Q: What does PBEsol give for a (100)-oriented film of HfZrCoAs (around 10 Å in thickness, indices relative to the ordered structure's axes)?
A: The density of states within about 0.2 eV of the Fermi level is 0.755 states/eV per atom.

Q: What does OFR2 give for the (10-10) surface of Zr3Co2PdAl3 in P-62m (18.0 Å film)?
A: The density of states within about 0.2 eV of the Fermi level is 0.722 states/eV per atom.

Q: What does HSE06 give for the (10-10) surface of IrPd2Te6 in P-31m (18.5 Å film)?
A: The density of states within about 0.2 eV of the Fermi level is 0.319 states/eV per atom.

Q: What does r2SCAN give for a (10-10) film of HfRhAs (about 11 Å thick (on the ordered crystal's own axes), with Cr for the outermost Hf)?
A: The density of states within about 0.2 eV of the Fermi level is 0.562 states/eV per atom, the spin polarisation near the Fermi level is 0.35 % and the largest spin moment on one atom is 3.699 μB.

Task: estimate the HSE06 result for a (11-20) film of Ca2Mg2Cu (about 8 Å thick (on the ordered crystal's own axes), with Li for the outermost Ca) (remark: doubtful).
Answer: density of states within about 0.2 eV of the Fermi level 0.393 states/eV per atom

Task: estimate the r2SCAN result for the (010) facet of MgIn3Sn2 in Cmmm, orthorhombic (7.1 Å thick layer) (remark: doubtful).
Answer: density of states within about 0.2 eV of the Fermi level 0.520 states/eV per atom

Task: estimate the r2SCAN result for the (10-10) facet of Zr3Rh2AuAl3 in P-62m, hexagonal (12.5 Å thick layer).
Answer: density of states within about 0.2 eV of the Fermi level 0.575 states/eV per atom

Q: What does HSE06 give for the (10-10) facet of Ca2Ag in P-62m, hexagonal (21.2 Å thick layer) (remark: doubtful)?
A: The density of states within about 0.2 eV of the Fermi level is 0.639 states/eV per atom.

Q: What does HSE03 give for RuRh2Pt6 in C2/m?
A: The density of states within about 0.2 eV of the Fermi level is 1.145 states/eV per atom.

Task: estimate the r²SCAN+SOC result for the (11-20) facet of Sr2PdAl in R3m, rhombohedral (17.4 Å thick layer).
Answer: density of states within about 0.2 eV of the Fermi level 0.761 states/eV per atom

Task: estimate the HSE06 result for the (101) facet of Fe5Co3Pd2 in P4/mmm, tetragonal (5.4 Å thick layer).
Answer: density of states within about 0.2 eV of the Fermi level 0.286 states/eV per atom and spin polarisation near the Fermi level -17.44 %

Task: estimate the HSE06 result for the (10-10) facet of BaRh2In in R-3m, rhombohedral (5.3 Å thick layer).
Answer: density of states within about 0.2 eV of the Fermi level 0.497 states/eV per atom